First-principles data

When As2 Ba2 Mn1 O2 Zn2 (space group I4/mmm) (+0.5% (001) biaxial strain) is calculated with DFT-r2SCAN, the unit cell dimension a is 4.244 Å, the cell length c is 19.39 Å, the theoretical density is 6.107 g/cc, the average nearest-neighbour interatomic distance is 2.465 Å, the shortest Mn–neighbor distance in the first coordination shell is 2.122 Å and the largest Mn–ligand distance in the first coordination shell is 2.122 Å. Measurements on unstrained As2 Ba2 Mn1 O2 Zn2 (Sr2Mn2As2O2 type, I4/mmm) find a = 4.243, c = 19.509 Å (neutron diffraction).
When Au1 Ge1 Y2 (space group Amm2) is calculated with r2SCAN-L, the E_f is -0.91 eV per atom.
We ran AM05 on Fe6 Ge1 Zn1 (space group P4/mmm) and found that its net magnetization is 1.76 μB/atom.
When Au4 Cr1 (space group C2/m) (+4.5% (001) biaxial strain) is calculated with MS-PBEl, the average volume per atom is 17.2 A^3/atom.
We ran DFT-r2SCAN on As4 Cd2 Ge1 Si1 (space group I-42m) and found that its theoretical density is 5.253 g/cc, its average nearest-neighbour interatomic distance is 2.462 Å, its unit cell dimension a is 5.673 Å, its cell length c is 12.29 Å and its average distance d_avg from Cd to the 4 nearest atoms is 2.613 Å.
We ran DFT-HSE06 on Pb1 Ta5 (space group Cmmm) and found that its calculated bandgap energy is 0.00 eV.
We ran DFT-PBEsol on Pt1 Rh2 (space group I4/mmm) and found that its DOS within ~0.2 eV of E_F is 1.595 states/eV per atom, its Fermi-surface average of v_F is 4.231 10⁵ m/s, its arithmetic mean of the Voigt and Reuss shear moduli is 144.0 GPa, its polycrystalline Young's modulus (Hill) is 371.2 GPa, its C11 is 502.4 GPa and its C12 is 161.0 GPa.
When ScOI (space group C2/m) is calculated with vdW-DF2, the E_f is -2.93 eV per atom.